DFT results

Calculations on ordered Mg₀.₇₅Cd₀.₂₅S (P-43m) with DFT-HSE06 yield a computed band gap of 3.79 eV.
Calculations on Sc₁₅In₁₆TiS₄₈ (P1) with HSE06+D3 yield a computed band gap of 2.24 eV.